Computed values

Q: What does r2SCAN give for palladium replacing indium in InSb in P3m1, #156 (1/18 substitution) (remark: doubtful)?
A: The substitutional energy is 1.09 eV.

Q: What does r2SCAN+SOC give for Pt3Si in I4/mcm, #140?
A: The volume per atom is 14.7 Å³/atom.

Q: What does r2SCAN+SOC give for gallium replacing silicon (site 1 of 4) in TiSi4TaC6 in P3m1, #156 (1/16 substitution) (remark: doubtful: it includes the strain energy of another functional's geometry)?
A: The substitutional energy is 1.16 eV.

Task: estimate the r2SCAN+SOC result for a neutral titanium monovacancy in TiNb2Ru4Al in R-3m, #166 (vs. pure elements, 32 atoms/cell) (remark: doubtful: it includes the strain energy of another functional's geometry).
Answer: defect formation enthalpy ΔHf 2.49 eV

Q: What does HISS give for the Y3RhNi(010) surface in P2_1/m, #11 (3.9-Å-thick slab) (remark: doubtful: it includes the strain energy of another functional's geometry)?
A: The E_surf is 1.00 J m⁻².

Task: estimate the HSEsol result for the (10-10) surface of Sc2As in P-62m (6.3 Å film) (remark: doubtful: it includes the strain energy of another functional's geometry).
Answer: E_surf 1.22 J m⁻²

Q: What does r2SCAN give for a neutral oxygen monovacancy (next to 2 Co and 1 Ni) in Co3Ni2O8 in C2/m, #12 (26 atoms per supercell) (remark: doubtful: the average over energy may be far from the value at the Fermi level itself, and can even change the other way)?
A: The N(E) within ~0.4 eV of EF is 0.451 states/eV per atom and the spin polarisation of the electronic states near the Fermi level is 11.60 %.

Task: estimate the HSE06 result for Ga substituting for Zn in BaSrZnAs2 in Cmc21 (1 in 6).
Answer: calculated largest Eg near the Fermi energy 0.898 eV and calculated energy gap between occupied and unoccupied states 0.000 eV